DFT results

Formula & Case & Method & Lattice parameter a [angstrom] & Doped-site bond distance d$_{avg}$, averaged over the 6 nearest neighbours [angstrom] & Relative variation of the volume per atom [%] \\
\hline
TiN & oxygen atom occupying a nitrogen lattice site, sublattice concentration 1/16 & r²SCAN & 4.245 & 2.223 & 0.353 \\